Simulation summary

* C located at the Σ5 (001) twist grain boundary of fcc Rh, one solute atom per 0.72 nm²: r²SCAN (remark: not checked against measurements) ΔE_seg,FS from interstitial bulk Rh, minimum-energy site on either fracture surface, negative if bound -1.61 eV
* carbon at the coincidence-lattice interface of rhodium (111) with the (0001) face of β-phase Si₃N₄, one solute atom per 1.56 nm², matched at 25:3 surface cells, rotated by 30°, Si3N4 strained by 2% and 2%: r²SCAN (remark: not checked against measurements; an idealized interface, with no sites tried inside the Si3N4; the host has moments that may be an artifact; includes a transfer of charge that parted faces wouldn't have) ΔE_FS of an interstitial solute, bulk Rh site to Si₃N₄ fracture surface (negative if bound) 0.41 eV